Calculated properties

ωB97M-V//ωB97X-D3(BJ) predicts that removal of one neutral CHF fragment from the free C2HF3⁻ ion to leave CF2⁻ (parent molecule: trifluoroethylene) (remark: not checked against measurements; the ion is at best metastable) has a dissociation energy at 0 K of 3.77 eV.
ωB97M-V//ωB97X-D3(BJ) gives the gas-phase dissociation Ru(CO)(CNMe)⁺ → Ru(CNMe) + CO⁺ (CNMe: methyl isocyanide) (remark: not checked against measurements; unsure, as CCSD(T) disagrees) a dissociation energy at 0 K of 9.80 eV.
ωB97M-V//ωB97X-D3(BJ) predicts that the reaction NiFCl⁺(g) → NiCl(g) + F⁺(g) (remark: not checked against measurements; a ground state's spin is unsure; an electronic state is unsure) has a dissociation energy at 0 K of 10.35 eV.
ωB97M-V//ωB97X-D3(BJ) predicts that the gas-phase dissociation HfCl3(OAc)⁻ → HfCl3 + OAc⁻ (remark: not checked against measurements) has a dissociation energy at 0 K of 3.41 eV.
ωB97M-V//ωB97X-D3(BJ) predicts that the reaction CoCl2(OH2)⁺(g) → CoCl(OH2)(g) + Cl⁺(g) (remark: not checked against measurements) has a dissociation energy at 0 K of 7.14 eV.
ωB97M-V//ωB97X-D3(BJ) gives the dissociation of gas-phase CFI2⁺ into CI2⁺ and F (remark: not checked against measurements) a dissociation energy at 0 K of 4.91 eV.
ωB97M-V//ωB97X-D3(BJ) gives CFCl⁻(g) → CCl(g) + F⁻(g) (remark: not checked against measurements) a dissociation energy at 0 K of 2.68 eV.
ωB97M-V//ωB97X-D3(BJ) gives the gas-phase dissociation SiCl2(NCMe)⁻ (in loosely held pieces) → SiCl(NCMe) + Cl⁻ (NCMe: acetonitrile) (remark: not checked against measurements) a dissociation energy at 0 K of 1.76 eV.
ωB97M-V//ωB97X-D3(BJ) predicts that the gas-phase dissociation SnMe3(NMe2)⁻ → SnMe3 + NMe2⁻ (remark: not checked against measurements; the ion is at best metastable) has a dissociation energy at 0 K of 1.76 eV.
ωB97M-V//ωB97X-D3(BJ) gives the gas-phase dissociation WCp(NO)⁻ → W(NO)⁻ + Cp (remark: not checked against measurements; a ground state's spin is unsure; spin-contaminated) a dissociation energy at 0 K of 3.95 eV.
ωB97M-V//ωB97X-D3(BJ) gives gas-phase fragmentation of the C2F3⁻ anion to C2F2⁻ and atomic fluorine (parent molecule: trifluorovinyl radical) (remark: not checked against measurements) a dissociation energy at 0 K of 5.04 eV.
ωB97M-V//ωB97X-D3(BJ) gives the gas-phase dissociation guan⁺ (rearranged) → (CH3)2NCNCH(CH3)2 + NiPr⁺ (rearranged) (parent molecule: the neutral radical of the N,N'-diisopropyl-2-dimethylamidoguanidinato ligand) (remark: not checked against measurements) a dissociation energy at 0 K of 4.28 eV.
ωB97M-V//ωB97X-D3(BJ) gives the gas-phase dissociation SiHMeCl2⁻ → SiHMeCl⁻ + Cl (remark: not checked against measurements; the ion is at best metastable) a dissociation energy at 0 K of 3.20 eV.
ωB97M-V//ωB97X-D3(BJ) gives gas-phase fragmentation of the NiH2⁻ anion to NiH⁻ and atomic hydrogen (remark: not checked against measurements; a ground state's spin is unsure) a dissociation energy at 0 K of 3.42 eV.
ωB97M-V//ωB97X-D3(BJ) gives gas-phase fragmentation of the GeF(OH)3⁻ anion to Ge(OH)3⁻ and atomic fluorine (remark: not checked against measurements) a dissociation energy at 0 K of 3.27 eV.
ωB97M-V//ωB97X-D3(BJ) predicts that CoCl(NH2)⁻(g) → Co(NH2)(g) + Cl⁻(g) (remark: not checked against measurements; spin-contaminated) has a dissociation energy at 0 K of 2.59 eV.
ωB97M-V//ωB97X-D3(BJ) predicts that the dissociation of gas-phase AsO2H⁺ into AsO2⁺ and H (remark: not checked against measurements) has a dissociation energy at 0 K of 1.57 eV.
ωB97M-V//ωB97X-D3(BJ) gives the gas-phase dissociation Mo(CO)(CNMe)⁺ → Mo(CNMe)⁺ + CO (CNMe: methyl isocyanide) (remark: not checked against measurements) a dissociation energy at 0 K of 1.08 eV.
ωB97M-V//ωB97X-D3(BJ) gives the gas-phase dissociation GaMe2Cl⁺ → GaMeCl + CH3⁺ (remark: not checked against measurements) a dissociation energy at 0 K of 3.53 eV.
ωB97M-V//ωB97X-D3(BJ) gives the gas-phase dissociation Si(OH)2(OEt)⁻ → Si(OH)2 + OEt⁻ (remark: not checked against measurements) a dissociation energy at 0 K of 2.55 eV.
ωB97M-V//ωB97X-D3(BJ) gives the gas-phase dissociation ZnCl(OCH2CF3)⁺ → ZnCl⁺ + OCH2CF3 (remark: not checked against measurements) a dissociation energy at 0 K of 2.34 eV.
ωB97M-V//ωB97X-D3(BJ) predicts that the gas-phase dissociation SiF3(NEt2)⁻ → SiF3⁻ + NEt2 (remark: not checked against measurements; the ion is at best metastable; a dipole-bound anion wouldn't show in this basis) has a dissociation energy at 0 K of 1.20 eV.
ωB97M-V//ωB97X-D3(BJ) gives CO⁺ formation by elimination of neutral Mn(CO)3 from gas-phase Mn(CO)4⁺ (remark: not checked against measurements; the double hybrid and the other functionals disagree; far from the other functionals; a ground state's spin is unsure) a dissociation energy at 0 K of 8.79 eV.
ωB97M-V//ωB97X-D3(BJ) gives the gas-phase dissociation CdMe⁺ → Cd + CH3⁺ (remark: not checked against measurements) a dissociation energy at 0 K of 3.20 eV.
ωB97M-V//ωB97X-D3(BJ) gives the dissociation of gas-phase SiH2ClI⁺ into SiH2I⁺ and Cl (remark: not checked against measurements) a dissociation energy at 0 K of 2.56 eV.
ωB97M-V//ωB97X-D3(BJ) predicts that the gas-phase dissociation GeH3(OtBu)⁻ → GeH2(OtBu) + H⁻ (remark: not checked against measurements; the ion is at best metastable) has a dissociation energy at 0 K of 2.04 eV.
ωB97M-V//ωB97X-D3(BJ) predicts that removal of one neutral CO fragment from the free RuI2(CO)⁻ ion to leave RuI2⁻ (remark: not checked against measurements) has a dissociation energy at 0 K of 1.56 eV.
ωB97M-V//ωB97X-D3(BJ) gives the reaction Al(OAc)⁺(g) → Al⁺(g) + OAc(g) (remark: not checked against measurements) a dissociation energy at 0 K of 3.18 eV.
ωB97M-V//ωB97X-D3(BJ) gives the gas-phase dissociation SnMe2(OMe)2⁻ → SnMe2(OMe) + OCH3⁻ (remark: not checked against measurements) a dissociation energy at 0 K of 2.12 eV.
ωB97M-V//ωB97X-D3(BJ) gives the gas-phase dissociation SnMe3(OMe)⁺ → SnMe2(OMe)⁺ + CH3 (remark: not checked against measurements) a dissociation energy at 0 K of 0.91 eV.
ωB97M-V//ωB97X-D3(BJ) predicts that gas-phase fragmentation of the RhFCl2⁻ anion to RhFCl⁻ and atomic chlorine (remark: not checked against measurements; a ground state's spin is unsure) has a dissociation energy at 0 K of 2.94 eV.
ωB97M-V//ωB97X-D3(BJ) gives GaF2⁻(g) → GaF(g) + F⁻(g) (remark: not checked against measurements) a dissociation energy at 0 K of 2.41 eV.